Computed values

formula	case	theory	remark	ZPE correction to the forward barrier (H) [eV]	ZPE(TS) − ZPE(initial state), D isotope [eV]	ZPE correction to the reverse activation energy (H) [eV]	change in reverse barrier height due to zero-point energy, D case [eV]	zero-point energy contribution to ΔE of reaction, with hydrogen [eV]	ZPE correction to the reaction energy (D) [eV]
O vacancy near the interface of monoclinic HfO2 with its (001) face on amorphous SiO2	0.5 Å into the monoclinic HfO2 from interface 2, total charge 0, reaction: the O vacancy + H2 → 2 H on its cations	r²SCAN	one path at one site in one model; the start is hardly a minimum; only H's modes are counted, with one too many at the saddle; not checked against measurements	0.018	0.013	0.077	0.054	-0.059	-0.042
O vacancy in the interfacial region between an amorphous Al2O3 film and the SnO(001) substrate	2.7 Å into the amorphous Al2O3 from interface 1, total charge +1, reaction: H in the O vacancy → the vacancy + H on a nearby anion	r2SCAN+rVV10	one path at one site in one model; the end is hardly a minimum; the products have a lower arrangement; only H's modes are counted; not checked against measurements	-0.055	-0.039	-0.112	-0.079	0.056	0.040
a Ga dangling bond (backed by three N) near the interface of SiO2 on the polar faces of GaN	0.7 Å into the GaN from interface 1, the Ga face, (0001), of GaN against SiO2, total charge 0, reaction: among the atoms of Ga-H + H2O, a step that breaks Ga-H and O-H and forms Ga-O, Ga-H and H-H	r²SCAN	one path at one site in one model; a more direct path may be much lower; only H's modes are counted, with one too many at the saddle; not checked against measurements	-0.081	-0.057	0.005	0.003	-0.085	-0.060
SiO2 on Si0.5Ge0.5(001) coherently strained to Si	Si dangling bond (backed by two Si and one Ge, a model of the Pb1 centre) near the interface, 1.0 Å into the Si0.5Ge0.5 from interface 1, total charge 0, reaction: Si• + HF → Si-F + H	r²SCAN	one path at one site in one model; a route with other bond changes is lower; the released atom ends up bonded, not free; only H's modes are counted; not checked against measurements	-0.201	-0.142	-0.128	-0.090	-0.073	-0.052
Si dangling bond with two Si and one O back bonds near the Si(001)/HfSiO4 interface	0.6 Å into the Si from interface 2, the lower (001) face of Si against HfSiO4, total charge 0, reaction: Si-F + H2O → Si-OH + HF	r²SCAN	one path at one site in one model; only H's modes are counted, with one too many at the saddle; not checked against measurements	-0.098	-0.069	-0.058	-0.041	-0.040	-0.028
O vacancy near the interface of amorphous Al2O3 on single-layer MoS2	3.7 Å into the amorphous Al2O3 from interface 1, total charge +1, reaction: H in the O vacancy → the vacancy + H on a nearby anion	r2SCAN+rVV10	one path at one site in one model; only H's modes are counted; not checked against measurements	-0.045	-0.032	-0.165	-0.116	0.119	0.084
O vacancy near the interface of SiO2 on the (0001) and (000-1) faces of 4H-SiC	3.1 Å into the amorphous SiO2 from interface 1, the Si face, (0001), of 4H-SiC against SiO2, total charge 0, reaction: Si-Si + a free H atom → Si• + H-Si, or a bridge of H	r²SCAN	one path at one site in one model; the reactants have a lower arrangement; only H's modes are counted, with one too many at the saddle; not checked against measurements	0.077	0.055	-0.085	-0.060	0.163	0.115